First-principles data

At the evGW0@r2SCAN level, Ca3In3S3I2Cl [Cm, No. 8] shows a calculated band gap of 3.2 eV.